First-principles data

interstitial F near the interface of amorphous Al2O3 on amorphous InGaZn4O7, 0.1 Å into the amorphous Al2O3 from interface 1, bonded to 1 Al + 1 Zn at charge +1, bonded to 2 Al at charge -1 by r2SCAN meta-GGA (remark: one site in one model; shallow levels aren't counted; includes a wider rearrangement of the stack; the defect moves or rebonds away from this site) -> stable charge with the Fermi level at the VBM of amorphous InGaZn4O7 0.00 e, stable charge with the Fermi level at the CBM of amorphous InGaZn4O7 -1 e
F_i near the a-HfO2/a-InGaZn4O7 interface, on the a-HfO2 side, 4.6 Å from interface 1, bonds to Hf: 2 at charge +1, 3 at charge -1 by HISS (remark: one site in one model; shallow levels aren't counted; includes a wider rearrangement of the stack; its depth differs with its charge) -> stable charge with the Fermi level at the VBM of amorphous InGaZn4O7 1 e, stable charge with the Fermi level at the CBM of amorphous InGaZn4O7 -1 e